DFT results

| compound | space group | case | method | result |
|---|---|---|---|---|
| PdCoFe2 | P4/mmm | (1 1 0) slab, 3.8 Å film | DFT-PBE | electronic density of states near the Fermi level (within about 0.2 eV) 0.917 states/eV per atom; max. atomic spin moment ms 2.924 μB |
| Cu2Pt | Immm | (0 0 1) slab, 11.9 Å film | DFT-PBE | electronic density of states near the Fermi level (within about 0.2 eV) 0.516 states/eV per atom |